Calculated properties

Q: What does DD-PBE0 on HSE06 geometries give for the (C$_\text{B}$ + C$_\text{B}$) complex in c-boron nitride (charge +1, spin 1/2, about Cs symmetry, nucleus: B with 4 N at 1.54 to 1.60 Å, 2.55 Å from the atom with the most spin, mean of 2 alike)?
A: The ¹¹B Fermi contact term A$_{iso}$ is 5.10 MHz, the ¹¹B anisotropic hyperfine constant b (A∥ = a + 2b) is 1.20 MHz, the boron-11 quadrupole coupling constant (QCC) is 0.51 MHz and the Voronoi atomic spin population ρ is 0.009 electrons.